First-principles data

We ran r2SCAN+rVV10 on a (0001) slab of intermetallic Ti3In (approximately 7 Å thick, with Hf on the outermost In sites) and found that its magnetic moment per atom is 0.58 μB/atom.
When the (001) face of α-Sr2CrO4 [I4/mmm, tetragonal] (t_film = 6.3 Å) is calculated with DFT-PBEsol, the magnetic moment per atom is 0.28 μB/atom.
We ran DFT-PBEsol on the (100) face of MnGaGe (manganese gallium germanide) [P4/nmm, tetragonal] (t_film = 3.9 Å) and found that its magnetic moment per atom is 1.09 μB/atom.
We ran DFT (LDA) on MnCo3Si4 [R3] and found that its magnetic moment per atom is 0.00 μB/atom.
When TiNbO4 (titanium niobium oxide) [P-421m, tetragonal] is calculated with DFT-PBE, the magnetic moment per atom is 0.09 μB/atom.
When the (110) surface of bcc Fe [Im-3m] (11.8 Å film) is calculated with DFT-PBEsol, the magnetic moment per atom is 2.25 μB/atom.
We ran DFT-PBEsol on a two-dimensional structure of FeCl3 (iron chloride) (remark: not the ground state) and found that its magnetic moment per atom is 1.25 μB/atom.
We ran DFT-PBE on the (010) surface of HfTiVN3 [Imm2] (8.7 Å film) (remark: doubtful) and found that its magnetic moment per atom is 0.11 μB/atom.
When the (010) face of intermetallic Fe3Co [Cmmm, orthorhombic] (t_film = 5.9 Å) is calculated with DFT (LDA), the magnetic moment per atom is 2.35 μB/atom.
We ran DFT-PBEsol on KFe2As2 (potassium iron arsenide) [I4/mmm, tetragonal] and found that its magnetic moment per atom is 0.31 μB/atom.
We ran DFT-PBEsol on intermetallic Mg4CoNi [C222, orthorhombic] and found that its magnetic moment per atom is 0.13 μB/atom.
When the (100) face of intermetallic PdNi2 [Immm, orthorhombic] (t_film = 6.6 Å) is calculated with BLYP, the magnetic moment per atom is 0.60 μB/atom.